DFT results

Task: estimate the r2SCAN result for Li$_{\mathrm{i}}^{0}$ in MgMnO$_2$ [C2/m, #12] (calculated in a cell of 32 atoms).
Answer: largest shift of a host atom 0.346 Å

Task: estimate the r2SCAN result for the (110) surface of Cd$_2$OS [I$\bar{4}$2d, #122] (d$_{slab}$ = 3.9 Å).
Answer: surface energy 0.47 J/m2

Q: What does r2SCAN+rVV10 give for Va$_{\mathrm{Te}}^{0}$ (next to 6 Ge) in Sn$_2$Ge$_2$STe$_3$ [R3m, #160] (32-atom cell, μ$_i$ = μ$_i$(pure element))?
A: The formation energy is 2.48 eV.

Task: estimate the PBEsol result for Al$_8$Si [I4/mmm, #139].
Answer: formation energy 0.03 eV/atom

Task: estimate the PET-OMat-S (machine-learned potential) result for Rh$_3$NiB$_2$ [C2/m, #12].
Answer: shear modulus (Hill average) 58.12 GPa, Young's modulus (Hill average) 159.8 GPa, Poisson's ratio (Hill average) 0.374, longitudinal speed of sound in a polycrystal 5.551 km/s, transverse speed of sound in a polycrystal 2.486 km/s and elastic Debye temperature 370.5 K

Q: What does v2-sregTM give for the (001) surface of Mg$_8$PdAu$_2$ [Immm, #71] (d$_{slab}$ = 12.5 Å)?
A: The work function is 3.91 eV.

Task: estimate the mBEEF result for the (010) surface of SrMgSn [Pnma, #62] (d$_{slab}$ = 4.9 Å).
Answer: work function 2.93 eV

Q: What does r2SCAN give for the (0001) surface of Bi$_3$Se$_3$O [P6$_3$/m, #176] (d$_{slab}$ = 15.1 Å)?
A: The density of states within about 0.2 eV of the Fermi level is 0.422 states/eV per atom.

Q: What does PET-OMAD-S (machine-learned potential) give for AgSbSe [Pnma, #62]?
A: The volume is 28.4 Å³/atom.

Task: estimate the r2SCAN-L result for Pt$_{\mathrm{Pd}}$ in Mg$_5$Pd [P31m, #157] (1-in-12 replacement) (remark: doubtful: it includes the strain energy of another functional's geometry).
Answer: substitution energy -0.59 eV

Task: estimate the HSE06 result for Nb$_{\mathrm{Cu}}$ in auricupride (AuCu$_3$) (1-in-24 replacement).
Answer: substitution energy 1.39 eV

Task: estimate the r2SCAN+D3(BJ) result for the (10$\bar{1}$0) surface of CsKNaP [P$\bar{3}$m1, #164] (d$_{slab}$ = 13.5 Å).
Answer: surface energy 0.54 J/m2

Task: estimate the PBEsol result for the (0001) surface of TaW2Mo2 [R-3m] (4.6 Å film).
Answer: work function 3.95 eV

Task: estimate the r2SCAN result for a (0001) film of Pt3Ag2 (about 12 Å thick, with Cu for the outermost Pt).
Answer: work function 4.65 eV

Q: What does r2SCAN give for SrAgZnSi2 [I-4m2]?
A: The lattice constant a is 4.318 Å and the lattice constant c is 10.49 Å.

Q: What does PBEsol give for V$_6$CuP [P3, #143]?
A: The density of states within about 0.4 eV of the Fermi level is 1.128 states/eV per atom.